DFT results

1. Si(001)-2×1 with all other surface sites capped by H, band of the Si-Cl stretch of Cl bonded to Si (mixed with the motion of the slab's own bonds; one mode per cell) at the reacting site after the step BCl3(g) → BCl2* + Cl* (at the two atoms of one dimer (bare Si and bare Si)), simulation cell of 2.4 nm²: GGA-PBEsol (remark: not checked against measurements; the product may have lower forms) infrared intensity (per cell, field normal to the surface) 17 km/mol
2. amorphous SiO2 with 4.1 OH per nm², band of the O-H stretch of weakly hydrogen-bonded OH bonded to Si (one mode per cell) at the reacting site before the step O-H* + HfCl4 → O-HfCl3* + HCl, 1.5 nm² cell: rev-vdW-DF2 (remark: not checked against measurements; one small patch, and a learned potential made the glass) infrared intensity (per cell, field normal to the surface) 11 km/mol